Simulation summary

| Crystal | Space group | Case | Method | Volume [Å³ per atom] |
|---|---|---|---|---|
| S5 Se2 Sn7 | #12 | - | r2SCAN | 25 |
| In1 Sb1 Te2 | #123 | - | PBEsol | 30 |
| indium telluride (InTe₂) | #164 | under biaxial strain of +0.5% in the (101̄0) plane | r2SCAN | 31 |
| magnesium vanadium oxide (MgV₂O₅) | #63 | uniaxial strain ε = -2.4% along [001] | PBEsol | 12 |
| Ag2 Hg1 S1 Sn1 Te3 | #8 | under biaxial strain of +0.8% in the (010) plane | PET-OMat-S (machine-learned potential) | 33 |
| Ti-Fe-Co compound Ti₂FeCo₂ | #71 | uniaxial strain ε = -2% along [001] | SevenNet-l3i5 (machine-learned potential) | 13 |
| Pd-Au-Ag-In compound Pd₂Au₃AgIn₃ | #189 | at a pressure of 10 GPa | PBEsol | 17 |
| MgZnGeSiAs4 | I-4 | -1.2% uniaxial strain along [110] | HSE06 | 23 |
| Au2 Ge1 O4 Sr1 | #23 | - | PBEsol | 16 |
| strontium titanium tin oxide (Sr₂TiSnO₆) | #25 | - | HSE06 | 13 |
| ordered Mg₀.₅Zn₀.₂₅Hg₀.₂₅Te | #25 | - | PBEsol | 32 |
| cobalt copper antimonide (CoCuSb) | #216 | - | PET-OMat-S (machine-learned potential) | 17 |